First-principles data

Crystal & Space group & System & Functional & Lowest zone-centre optic mode frequency (negative when imaginary) [cm-1] \\
\hline
Mo$_{2}$RhCo & No. 47 & +1.2% [001] uniaxial strain & HSE & 146.1 \\
Zr$_{3}$S$_{2}$Se$_{4}$ & No. 164 & - & r2SCAN+D3(BJ) & 21.40 \\